Simulation summary

Task: estimate the r2SCAN result for Li2Si2O5 in Ccc2.
Answer: proportion of the positive part of the thermal expansion coefficient α at 300 K cancelled by phonons with Grüneisen parameter γ < 0, from the r2SCAN functional 13 %

Q: What does r2SCAN give for F6 Li2 Si1 in P321, No. 150?
A: The proportion of the positive part of the thermal expansion coefficient α at 300 K cancelled by phonons with Grüneisen parameter γ < 0, from the r2SCAN functional is 0.0 % and the product of the modulus of elasticity E and the squared mean coefficient of linear thermal expansion at 300 K from r²SCAN is 82.5 J/(m³ K²).